Calculated properties

Calculations on rock-salt BaSe (Fm-3m) with r2SCAN+D3 (remark: of the electrons alone, at long wavelengths) yield a refractive index of 2.19 and a birefringence of 0.000. Experimentally, BaSe (Fm-3m) has a refractive index of 2.268 (B1, at 589 nm). Calculations on euclase (BeAlSiO4(OH)) with BLYP (remark: of the electrons alone, at long wavelengths) yield a refractive index of 1.68 and a birefringence of 0.0190. Experimentally, it has a refractive index of 1.655 (euclase, single crystal, at 589 nm, single value) and a size of the birefringence of 0.019 (euclase, single crystal, at 589 nm).